DFT results

Calculations on one chlorine atom introduced into the amorphous W2N structure (in one cell, at the highest saddle of the easiest endless path, with nearby atoms W 2.40, W 2.47, W 2.49, N 2.57, W 2.57, N 2.62, N 2.66, W 2.71, W 2.95 Å away, without zero-point energy) with r2SCAN (remark: not checked against measurements; the glass itself settled at a saddle, which makes this unsure; a most stable site has a host atom moved to another place, and a lower one may have been missed; for H in metallic glasses such barriers are mostly above the measured ones; a learned potential made the glass) yield an energy barrier to diffusion E_diff of 3.65 eV. With r2SCAN+rVV10//rev-vdW-DF2, we obtain for CHOH_ads on iridium (100) (remark: the same calculation in rev-vdW-DF2 missed its lab check) a ΔE_form with CH4, H2O and H2 gases as the energy reference of 0.66 eV. With r2SCAN, we obtain for an O atom (bonded to 2 In and 2 Zn at 2.00 to 2.40 Å) in amorphous In-Ga-Zn oxide (In:Ga:Zn = 5:1:6) (defect-free, quenched sample 6) (remark: such values missed their lab check; a learned potential made the glass) a ¹⁷O C_Q of -1.21 MHz and a quadrupolar asymmetry parameter ηQ of 0.66. With r2SCAN with half a core hole, we obtain for an O atom (neighbours Ga at 1.80 Å (which has 4 O), Ga at 1.83 Å (4 O)) in amorphous Ga-Zn oxide (Ga:Zn = 2:1) (defect-free, quenched sample 6, 1 eV broadening, energy scale calibrated to ZnO's measured peak) (remark: not checked against measurements; a learned potential made the glass) an O K-edge absorption cross section at the 1st of 2 peaks of 1.20 Mb and an O K-edge absorption cross section at the 2nd of 2 peaks of 1.17 Mb. With LAK ΔSCF on r2SCAN geometries, we obtain for a Zn atom (neighbours O at 2.05, 2.10, 2.10 and 2.23 Å; H at 1.70 Å; nearest metal Zn at 2.80 Å; 1.7 Å from the defect) at an O vacancy holding one H (charge -1; as H on metal; the missing O was bonded to 2 In and 1 Zn; nearest metals In at 1.4 Å, In at 2.0 Å, Zn at 3.1 Å, Zn at 3.2 Å and In at 3.7 Å) in amorphous In-Zn mixed oxide with a molar In-to-Zn ratio of 2:1 (remark: not checked against measurements; a learned potential made the glass; metals trap two of the electrons, and in HSE06 such forms are almost never as stable as charge +1; includes a lasting rearrangement of the glass; without the cell's charged background, about 0.2 eV higher per unit of positive charge) a Zn 2p XPS binding energy shift vs. the mean over Zn atoms in the defect-free film of 0.25 eV. Calculations on CH adsorbed on Si-terminated NbSi2(10-12) precovered with 2.0 N per nm² (1.53 nm² cell) with r2SCAN+rVV10//rev-vdW-DF2 (remark: the same calculation in rev-vdW-DF2 missed its lab check on clean surfaces; the surface itself rearranges; the search may have missed a lower arrangement of the layer) yield a formation energy (reference species: CH4(g), H2(g)) of 0.77 eV and a coverage-induced change in adsorption energy from the clean surface (positive if weaker) of -0.02 eV. With HSE06, we obtain for Ni interstitial migration in alpha-BeO (path: the lowest for long-range travel within one plane, charge 0) (remark: a rival form or path lies close; not checked against measurements) a volume of migration, defined as +∂Em/∂p of 0.1 Å^3, a slope of migration energy vs. tensile biaxial strain in the (001) plane of -22 meV/%, a min. dE_m/dε over orientations (uniaxial stress ∥ [100], tensile ε > 0) of -63 meV/% and a max. dE_m/dε over orientations (uniaxial stress ∥ [100], tensile ε > 0) of 83 meV/%. With PBEsol on r2SCAN geometries, we obtain for Na on Ru's site in Ru2Al3 (I4/mmm) (rich limits set by the pure elements or spontaneous vacancies, ignoring other compounds) (remark: not checked against measurements) a heat of solution of bulk sodium at the Ru-rich limit of 3.39 eV and a heat of solution of bulk sodium at the Al-rich limit of 1.71 eV. With HSE06, we obtain for Mn_{Ga}-B_{Ga} in wurtzite GaN (charge +1, spin 3/2, about C1 symmetry, nucleus: Ga with 4 N at 1.93 to 2.00 Å, 3.11 Å from the atom with the most spin) (remark: the isotropic part lacks core polarization) a smallest-magnitude principal value of the ⁶⁹Ga hyperfine tensor of 18.7 MHz, a middle principal value of A(⁶⁹Ga) by magnitude of 19.2 MHz and a gallium-69 hyperfine parameter along the principal axis of strongest coupling of 23.0 MHz. Calculations on a dangling bond on a Si atom bonded to three N, with H added, near the interface of Si3N4 on the polar orientations of GaN (1.0 Å deep in a-Si3N4 on N-face GaN (000-1), interface 2) with HSE06 (remark: one site in one model; a lower structure may be missing; a form with H as a separate proton is probably lower; not checked against measurements) yield a binding energy Eb referenced to an isolated H atom, positive for a bound state, with the defect charge unchanged at 0 of 3.95 eV, a binding energy relative to an isolated H atom (positive if bound) with the Fermi level at the valence band maximum of GaN of 0.89 eV and an E_bind(H) (isolated-atom reference, exothermic positive, EF at midgap of GaN) of 2.49 eV. With harmonic transition-state theory on r2SCAN+rVV10//rev-vdW-DF2, we obtain for the reaction SiI3CH3* → CH3* + SiI3* on Mo/Si-terminated tetragonal MoSi2(110) (remark: the same calculation in rev-vdW-DF2 missed its lab check on barriers; a much lower path may exist) a log₁₀ of the forward rate constant kf (s⁻¹) at 200 °C of -7.0, a log₁₀ of the forward rate constant kf (s⁻¹) at 300 °C of -3.4, a log₁₀ of the forward rate constant kf (s⁻¹) at 400 °C of -0.9, a log10 of the reverse rate constant in s⁻¹ at 300 °C, per site at unit coverages of -0.5 and a log10 of the reactive sticking probability at 300 °C of 0.0. Calculations on the band of the C-C stretch of CH3 bonded to C (mixed with the rock of CH3 bonded to C; the 3rd highest in wavenumber of 3 such; one mode per cell) at the reacting site after the step O-H* + Hf(NEtMe)4 → O-Hf(NEtMe)3* + HNEtMe on (OH + H)/Ge(100)-(2×1) with one pair on every dimer and all pairs oriented alike along the row (1.3 nm² supercell) with PBEsol (remark: the product may have lower forms) yield a harmonic wavenumber of 883 cm^-1.